Computed values

Q: What does r2SCAN+rVV10 give for Nb2Se3 (P21/m)?
A: The magnetization M is 0.00 Bohr magnetons per atom.

Task: estimate the HSE06 result for AgCuZnGeTe4 (I-4).
Answer: computed lowest direct bandgap 0.95 eV and computed band gap with SOC 0.72 eV

Q: What does r2SCAN give for CaMg4Ga2 (P42/mnm)?
A: The shear modulus G is 15 GPa and the Young's modulus E is 40 GPa.

Task: estimate the rev-vdW-DF2 result for In2HfS3 (P21/m).
Answer: formation energy -1.02 eV per atom